Task: estimate the r2SCAN+rVV10//rev-vdW-DF2 result for Al(N(CH3)2)2I adsorbed on Al-terminated Al3Ta(110) (remark: the same calculation in rev-vdW-DF2 missed its lab check on binding energies).
Answer: ΔG<sub>ads</sub> (harmonic approximation, 200 °C, 10 Pa) -1.78 eV, ΔG<sub>ads</sub> (harmonic approximation, 300 °C, 10 Pa) -1.45 eV and ΔG<sub>ads</sub> (harmonic approximation, 400 °C, 10 Pa) -1.13 eV

Task: estimate the rev-vdW-DF2 result for the fragmentation of surface-bound MoO(NH<sub>3</sub>)Cl<sub>3</sub> into surface-bound MoOCl<sub>3</sub> and NH<sub>3</sub> on the (001) face of beta-Mo<sub>2</sub>N terminated by molybdenum and nitrogen (remark: this method missed its lab check; only an estimate, as no saddle converged).
Answer: activation energy from the adsorbed reactant 0.99 eV

Task: estimate the ωB97M-V//ωB97X-D3(BJ) result for gaseous WF5(OtBu) (name: (tert-butoxo)pentafluorotungsten).
Answer: weight of W-centered 5d orbitals in the relaxed anion's excess-electron orbital 67 %, weight of F-centered 2p orbitals in the relaxed anion's excess-electron orbital 26 %, added-electron orbital character not attributable to occupied free-atom shells (geometry-optimized anion) 7 % and rms radius of the added electron's orbital at the anion equilibrium geometry 1.3 angstrom

Task: estimate the r2SCAN-D4//ωB97X-D3(BJ) result for the gas-phase dissociation PtMe2 → PtMe + CH3 (remark: not checked against measurements; includes a large, rough spin-orbit shift).
Answer: bond cleavage energy at 0 K 2.81 eV

Task: estimate the transition-state theory on optB88-vdW//r2SCAN+rVV10 result for tetrakis(dimethylamido)hafnium adsorbed on a full inhibitor layer of aniline (bound by aniline → C6H6N* + ½ H2; 1.9 per nm²) on bare Ru(0001) (1.57 nm² cell, gas at 10 Pa) (remark: not checked against measurements; with estimated vibrations).
Answer: log10 of the fractional coverage of physisorbed or chemisorbed intact molecules in equilibrium with the gas at 250 °C, not counting reactions -7.2

Q: What does PBE0-D3(BJ) on r2SCAN+rVV10 geometries give for one HF molecule in amorphous SiO2 of low density (at one cell's bottleneck, in a ring of 13 Si and 13 O atoms, centred 2.92 Å from the nearest atom of the undisturbed glass, closest contact H to O 2.60 Å) (remark: not checked against measurements; the glass is a bond-switching model; a lower path may be missing)?
A: The activation energy for permeation, from the gas phase to the top of the easiest path through the glass is -0.17 eV and the activation energy for diffusion, from the most stable site to the top of the easiest path through the glass is 0.24 eV.

Task: estimate the ωB97M-V//r2SCAN+rVV10 result for a full inhibitor layer of benzotriazole (bound by benzotriazole + OH* → C6H4N3* + H2O) on a-HfO<sub>2</sub> (6.7 OH/nm²) (1.19 nm² cell, 4.2 molecules per nm²) (remark: r2SCAN+rVV10 missed its lab check on layers' densities and losses; one patch of a glass that a learned potential made).
Answer: mean ΔE<sub>r</sub> per molecule -0.47 eV and ΔE for re-adding the most weakly bound molecule to the layer -0.27 eV

Q: What does LDA give for gadolinium-doped wurtzite AlN (25% of cation sites) (stress-free, one quasi-random Al36Gd12N48 cell) (remark: not checked against measurements)?
A: The unit-cell edge length a is 3.266 angstrom and the c-axis lattice parameter is 5.115 angstrom.

Q: What does r2SCAN-D4//ωB97X-D3(BJ) give for the gas-phase dissociative electron attachment e⁻ + AlFI2 → AlFI + I⁻ (remark: not checked against measurements)?
A: The thermochemical threshold E<sub>th</sub>(0 K) is 0.32 eV.

Task: estimate the PBEsol + non-self-consistent spin-orbit coupling on rescaled r2SCAN geometries result for a freestanding (100) thin film (t = 1.1 nm) of cubic CoSi (P2<sub>1</sub>3, cubic) (20 atomic layers, both faces Co/Si-terminated and cut 0.87 Å above the next Co/Si layer, with 5.2 F atoms/nm² adsorbed in an ordered layer on the top face, 300 K, current along the less conductive in-plane <100> axis) (remark: not checked against measurements; functionals differ widely on its moments).
Answer: ballistic conductance per unit width 3.07 G₀/nm, Sharvin conductance per unit cross section G<sub>Sh</sub>/A 0.217 ×10¹⁵ S/m², Sharvin conductance per unit area relative to the bulk value 2.92, relative conductivity σ/σ<sub>bulk</sub> (constant-τ approximation, same τ for both) 2.08 and ballistic conductance ratio G/G<sub>clean</sub> (same crystallographic direction) 0.654

Task: estimate the r²SCAN result for F trapped at a vacancy of Si in NiSi (Pnma) (F next to 3 Ni) (remark: rough, from a coarse k-mesh).
Answer: relaxation volume 0.9 Å³

Task: estimate the HSE06 on r2SCAN geometries result for Ti on Ga's site at the I2 stacking fault on (0001) in GaN (P63mc) (charge +1) (remark: not checked against measurements).
Answer: dopant segregation energy at the site closest to the fault plane, taken from the side of the polar fault with the lower dopant energy, negative values meaning segregation is favored 0.152 eV and minimum segregation energy over sites near the planar fault, for the side of the polar fault on which the defect has the lower energy, negative if bound to the fault 0.000 eV